First-principles data

Calculations on a surface Cu atom (bonded to H and O; 1.0 Å below the adsorbate-free surface's top heavy atom; one of 2 alike) beside reacted SiH4 (split into SiH3 (on Cu and O) and H (on Cu)) on bare Cu2O(111) surface (areal coverage of 0.81 per square nanometer) with r2SCAN ΔSCF on r2SCAN+rVV10 geometries (remark: its lab check passed, but had no case like this; another termination may be more stable; the surface is metastable, as it has a lower form; includes a rearrangement of the slab; other products may be lower; less sure for a transition metal in a compound) yield a Cu 2p3/2 binding energy shift relative to the substrate peak of 0.39 eV, a Cu 2p3/2 CLS in the initial-state approximation, relative to the substrate peak of -0.09 eV and a core-hole screening contribution to the Cu 2p3/2 BE shift relative to the substrate signal of 0.48 eV.